{"compound": "RaBe2P2", "space_group": "I4/mmm, no. 139", "method": "r²SCAN shifted to the HSE06 gap", "index of refraction at 589 nm for light polarized perpendicular to the c-axis": 3.10, "refractive index n in the crystallographic c direction at λ = 589 nm": 3.33}
{"compound": "C12H16CoN2O6", "space_group": "C2/c, no. 15", "method": "r²SCAN+rVV10 shifted to the HSE06 gap", "n (λ = 589 nm, E at 15° to c)": 1.54, "refractive index for 589 nm light polarised parallel to the b-axis": 1.73, "RI at 589 nm (vibration direction 33° from a)": 1.74}
{"compound": "Sr2AgNpS5", "space_group": "Cmc21", "method": "r²SCAN shifted to the HSE06 gap", "refractive index along the a axis at 589 nm": 2.33, "refractive index for 589 nm light polarised parallel to the b-axis": 2.28, "refractive index n in the crystallographic c direction at λ = 589 nm": 2.73}
{"compound": "LiTlO", "space_group": "Pmmn, no. 59", "method": "r²SCAN+rVV10 shifted to the HSE06 gap", "refractive index along the a axis at 589 nm": 3.54, "refractive index for 589 nm light polarised parallel to the b-axis": 5.14, "refractive index n in the crystallographic c direction at λ = 589 nm": 3.55}
{"compound": "K2FePu3O12", "space_group": "C2/m", "method": "r²SCAN shifted to the HSE06 gap", "RI at 589 nm (vibration direction 8° from a)": 2.58, "refractive index n for 589 nm light polarised almost normal to the a–b plane": 2.69, "refractive index for 589 nm light polarised parallel to the b-axis": 3.37}
{"compound": "V3O5F", "space_group": "Pm", "method": "r²SCAN+U shifted to the HSE06 gap", "refractive index n for 589 nm light polarised normal to (001)": 1.66, "refractive index for 589 nm light polarised parallel to the b-axis": 2.60, "refractive index along the a axis at 589 nm": 3.21}
{"compound": "Ra2YV3O8", "space_group": "Cmmm", "method": "r²SCAN+U shifted to the HSE06 gap", "refractive index along the a axis at 589 nm": 2.30, "refractive index for 589 nm light polarised parallel to the b-axis": 2.29, "refractive index n in the crystallographic c direction at λ = 589 nm": 2.34}
{"compound": "FeSn2(CN)6", "space_group": "P-3", "method": "r²SCAN+rVV10 shifted to the HSE06 gap", "index of refraction at 589 nm for light polarized perpendicular to the c-axis": 2.09, "refractive index n in the crystallographic c direction at λ = 589 nm": 1.97}
{"compound": "PbMnH2Cl8", "space_group": "C2/m", "method": "r²SCAN+U+rVV10 shifted to the HSE06 gap", "refractive index n for 589 nm light polarised nearly perpendicular to (010)": 2.15, "RI at 589 nm (vibration direction 24° from a)": 2.31, "n (λ = 589 nm, E at 30° to c)": 2.42}
{"compound": "NaCo(CO3)(SO4)", "space_group": "P1, no. 1", "method": "r²SCAN+U shifted to the HSE06 gap", "refractive index n for 589 nm light polarised nearly perpendicular to (010)": 1.61, "RI at 589 nm (vibration direction 16° from a)": 1.77, "n (λ = 589 nm, E at 12° to c)": 2.27}
{"compound": "CeYAsO2", "space_group": "I4mm", "method": "r²SCAN shifted to the HSE06 gap", "index of refraction at 589 nm for light polarized perpendicular to the c-axis": 1.45, "refractive index n in the crystallographic c direction at λ = 589 nm": 1.84}
{"compound": "BPN3H9", "space_group": "P2_1/c, no. 14", "method": "r²SCAN+rVV10 shifted to the HSE06 gap", "RI at 589 nm (vibration direction 25° from a)": 1.61, "refractive index for 589 nm light polarised parallel to the b-axis": 1.64, "n (λ = 589 nm, E at 35° to c)": 1.66}
{"compound": "C18H15NO3", "space_group": "P-1, no. 2", "method": "r²SCAN+rVV10 shifted to the HSE06 gap", "RI at 589 nm (vibration direction 27° from a)": 1.56, "refractive index at 589 nm in a direction 20° from the b axis": 2.00, "n (λ = 589 nm, E at 43° to c)": 2.15}
{"compound": "C20H10ClFN2O", "space_group": "P-1, no. 2", "method": "r²SCAN+rVV10 shifted to the HSE06 gap", "RI at 589 nm (vibration direction 35° from a)": 1.72, "n (λ = 589 nm, E at 50° to c)": 2.45, "n (λ = 589 nm, E at 48° to c)": 2.83}
{"compound": "KBa3NbO6", "space_group": "R-3c, no. 167", "method": "r²SCAN shifted to the HSE06 gap", "index of refraction at 589 nm for light polarized perpendicular to the c-axis": 2.03, "refractive index n in the crystallographic c direction at λ = 589 nm": 2.00}
{"compound": "K3Ba2WO6", "space_group": "P-1, no. 2", "method": "r²SCAN+U shifted to the HSE06 gap", "refractive index n in the crystallographic c direction at λ = 589 nm": 1.88, "RI at 589 nm (vibration direction 26° from a)": 1.98, "refractive index at 589 nm in a direction 48° from the b axis": 2.07}